PbSr3Se2S2 (space group I4/mmm, #139) / HSE06 / formation energy -1.87 eV per atom
AlGaSe3 (space group Cc, #9) / r²SCAN+rVV10 / formation energy -0.84 eV per atom